Cu$_2$Mn$_3$F$_{10}$ [P1]; r2SCAN+U; calculated density: 4.33 g/cm^3; energy above the convex hull of competing phases: 33 meV atom⁻¹
LiBH$_4$ (lithium borohydride) [Pmn2$_1$]; r²SCAN; calculated density: 0.71 g/cm^3; energy above the convex hull of competing phases: 17 meV atom⁻¹; cohesive energy of the solid: 3.21 eV/atom; vs observed: LiBH4 (Pnma): density = 0.68 g/cm³
HgPt(CN)$_2$ [Pmn2$_1$]; r2SCAN+rVV10; calculated density: 7.68 g/cm^3; energy above the convex hull of competing phases: 448 meV atom⁻¹; cohesive energy of the solid: 4.91 eV/atom
CaRu$_4$Zn$_2$Ge$_2$ [I4/mmm]; r²SCAN; calculated density: 8.32 g/cm^3; energy above the convex hull of competing phases: 189 meV atom⁻¹; cohesive energy of the solid: 4.39 eV/atom; electronic density of states at the Fermi level N(E$_F$): 0.87 per eV per atom
Ta$_4$Co$_3$B$_2$ [Cmmm]; PBE; calculated density: 13.46 g/cm^3; energy above the convex hull of competing phases: 113 meV atom⁻¹; cohesive energy of the solid: 7.07 eV/atom; electronic density of states at the Fermi level N(E$_F$): 0.67 per eV per atom
Pb$_2$PtI$_6$ [P2$_1$/c]; r2SCAN+rVV10; calculated density: 7.08 g/cm^3; energy above the convex hull of competing phases: 68 meV atom⁻¹; cohesive energy of the solid: 2.82 eV/atom
Fe$_5$Ti$_3$O$_{12}$ [P1]; r2SCAN+U; calculated density: 4.87 g/cm^3; energy above the convex hull of competing phases: 11 meV atom⁻¹
cubic cesium strontium chloride; r²SCAN; calculated density: 2.98 g/cm^3; energy above the convex hull of competing phases: 14 meV atom⁻¹; cohesive energy of the solid: 3.89 eV/atom
Mn$_3$Sn$_2$Ge [P6/mmm]; r²SCAN; calculated density: 7.29 g/cm^3
Cs2AgInBr6 [P4/mmm]; HSEsol; calculated density: 4.85 g/cm^3; energy above the convex hull of competing phases: 52 meV atom⁻¹
CrAs$_2$O$_7$ [P-1]; r2SCAN+U; calculated density: 3.90 g/cm^3; energy above the convex hull of competing phases: 19 meV atom⁻¹
Cs$_2$Pb$_2$S$_3$ [R-3m]; r2SCAN+rVV10; calculated density: 4.55 g/cm^3; energy above the convex hull of competing phases: 99 meV atom⁻¹; cohesive energy of the solid: 3.29 eV/atom
BaCrSe$_3$ [P6$_3$/mmc]; PBE; calculated density: 5.62 g/cm^3; energy above the convex hull of competing phases: 53 meV atom⁻¹; cohesive energy of the solid: 3.84 eV/atom; electronic density of states at the Fermi level N(E$_F$): 1.27 per eV per atom
Hf(SeO$_3$)$_2$ (hafnium selenite) [P2$_1$/c]; r²SCAN; calculated density: 5.08 g/cm^3; energy above the convex hull of competing phases: -73 meV atom⁻¹; cohesive energy of the solid: 4.97 eV/atom
IO$_3$ (diiodine hexaoxide) [C2/m]; r2SCAN+rVV10; calculated density: 5.26 g/cm^3; energy above the convex hull of competing phases: 128 meV atom⁻¹; cohesive energy of the solid: 2.63 eV/atom
A-type yttrium oxide [P-3m1]; r2SCAN+rVV10; calculated density: 5.59 g/cm^3; energy above the convex hull of competing phases: 41 meV atom⁻¹; cohesive energy of the solid: 7.33 eV/atom; vs observed: Y2O3 (cubic, Ia-3): cohesive energy = 7.2726 eV per atom (0 K); Y2O3 (cubic, Mn2O3 type, Ia-3): density = 5.01 g/cm³ (X-ray cell dimensions)